formula  symmetry  system  method  remark  ⁶⁹Ga isotropic hyperfine coupling [MHz]  b(⁶⁹Ga) (axial hf term, A∥ = a + 2b) [MHz]
β-gallium sesquioxide  -  Be_Ga-V_O pair, charge 0, spin 1/2, on the Ga site with 4 O at a mean 1.84 Å and the O site with 3 Ga at a mean 1.91 Å, about Cs symmetry, nucleus: Ga with 4 O at 1.83 to 1.86 Å, 3.31 Å from the atom with the most spin, mean of 2 alike  r²SCAN on HSE06 geometries  this charge is never the stable one; the isotropic part lacks core polarization; in a test radical the isotropic part was over 25% off the all-electron value  89.4  1.66
gallium mononitride  -  Ca_Ga-H_i pair, charge +1, spin 1/2, about C1 symmetry, nucleus: Ga with 4 N at 1.93 to 1.96 Å, 1.96 Å from the atom with the most spin  r²SCAN on HSE06 geometries  the isotropic part lacks core polarization; in a test radical the isotropic part was over 25% off the all-electron value  -90.0  2.60
zinc-blende GaAs  F-43m  Mg on Ga's site next to a vacancy of As, charge +1, spin 1/2, about C3v symmetry, nucleus: Ga with 4 As at 2.45 to 2.46 Å, 7.8 Å from the atom with the most spin, mean of 6 alike  r²SCAN on HSE06 geometries  this charge is never the stable one; not fully relaxed; rough, as it's sensitive to the k-mesh; the isotropic part lacks core polarization; in a test radical the isotropic part was over 25% off the all-electron value  13.1  0.47
gallium monophosphide  -  Te_P-V_P pair, charge +1, spin 1/2, about C1 symmetry, nucleus: Ga with 3 P at 2.36 to 2.44 Å and 1 Ga at 2.70 Å, 3.74 Å from the atom with the most spin  r²SCAN on HSE06 geometries  this charge is never the stable one; the isotropic part lacks core polarization; in a test radical the isotropic part was over 25% off the all-electron value  247  14.3